With r2SCAN on r2SCAN+rVV10 geometries, we obtain for an O atom (in C6H17HfN2O; bonded to H and Hf; accepting an H bond from O) of the adsorbed product of the step O-Hf(NEtMe)3* + H2O → O-Hf(NEtMe)2(OH)* + HNEtMe (earlier: Hf(NEtMe)4 binds at O-H and loses NEtMe as HNEtMe) on α-cristobalite SiO2(101) slab with single (Q3) silanols at a coverage of 4.9 nm⁻² (coverage 0.61 × 10¹⁴ cm⁻²) (remark: the product may have lower forms) an O Bader charge (ground state) of -1.30 e, an atoms-in-molecules (AIM) charge on O with the core vacancy present and its charge counted of -0.78 e and a change in adsorbate Bader electron population from the ground state to the core-hole state (overestimates electron transfer) of 0.13.